Calculations on GaAl3PAs3 (P3m1, trigonal) with r2SCAN yield a unit cell dimension a of 3.969 Å and a cell parameter along the c axis of 13.06 Å. With PBEsol, we obtain for the (110) surface of Fe6PtPdNi2 (P4mm) (3.7 Å film) a surface energy per unit area of 2.42 J/m2. Calculations on BaPtGe3 (Fmm2, orthorhombic) with r2SCAN yield a unit cell dimension a of 6.480 Å, a lattice parameter b of 6.521 Å, a cell parameter along the c axis of 10.24 Å, a calculated density of 8.443 g/cm³, a mean distance to the closest neighbouring atom of 2.712 Å and an average distance between Pt and its 5 nearest neighbours of 2.539 Å. Calculations on a neutral gallium-on-zirconium antisite defect in Zr2Pt2GaAl (P-6m2, hexagonal) (36-atom host supercell, chemical potentials taken from the elemental phases) with r2SCAN yield a formation enthalpy of 1.51 eV. With r2SCAN, we obtain for a (100) slab of Co3Pt (I4/mmm, tetragonal) (slab thickness = 3.6 Å) a calculated E_gap of 0.00 eV. With PBEsol, we obtain for Ti3ZnAl2 (P4/mmm, tetragonal) a lowest q = 0 optical phonon frequency ν_opt (minus sign if imaginary) of 121.4 1/cm. With r2SCAN, we obtain for a silicon-on-iron substitution in B2 CoFe (1 in every 16 substituted) a DOS within ~0.4 eV of E_F of 0.405 states/eV per atom, a spin polarization P close to the Fermi level of -35.73 %, a total magnetization of the cell of 73.47 μB and a largest local magnetic moment (spin contribution) of 3.110 μB. With r²SCAN+D3(BJ)-ATM, we obtain for a neutral vacant oxygen site (site 2 of 8) in CdZnGeO4 (Cm, monoclinic) (28-atom host supercell, chemical potentials taken from the elemental phases) a formation enthalpy of 3.43 eV. Calculations on a (11-20) slab of GaAl3N2P2 (P3m1, trigonal) (slab thickness = 8.7 Å) with r²SCAN+rVV10 yield a calculated smallest valence-to-conduction band gap at the same k-point of 1.345 eV. Calculations on a neutral vacant lutetium site in lutetium oxyselenide (Lu2O2Se) (P63/mmc, hexagonal) (30-atom simulation cell) with HSE06 yield a calculated max. energy gap near E_F of 3.238 eV and a calculated ε(lowest unoccupied) − ε(highest occupied) of 0.000 eV. Experimentally, BiFeO3 (rhombohedral R3c) has a density of 8.33 g/cm³ (powder, X-ray density, XRD Rietveld). Calculations on BFO (BiFeO3) (R-3c, rhombohedral) with r2SCAN yield a calculated density of 8.636 g/cm³, a mean distance to the closest neighbouring atom of 2.078 Å, a unit cell dimension a of 5.604 Å, a cell parameter along the c axis of 13.27 Å and an average distance between Bi and its 9 nearest neighbours of 2.627 Å. With PBEsol, we obtain for MgS2 (Pa-3, cubic) an average volume per atom of 18.6 Å³/atom. Calculations on Cu2HgSiS3Se (Cm) with HSE06 yield a calculated E_gap of 1.46 eV. Calculations on a (11-20) slab of NaLaSe2 (R-3m, rhombohedral) (slab thickness = 13.0 Å) with MACE-MPA-0 (machine-learned potential) yield a surface energy per unit area of 0.68 J/m2. Calculations on Hf2Ti4In3 (C2/m, monoclinic) with r2SCAN yield a unit cell dimension a of 14.93 Å, a lattice parameter b of 3.212 Å and a cell parameter along the c axis of 7.899 Å. As measured, Sn (I41/amd) has a work function of 4.3 eV (clean surface). With PBEsol, we obtain for a (11-20) slab of hcp tin (slab thickness = 6.7 Å) an electron work function of 4.07 eV.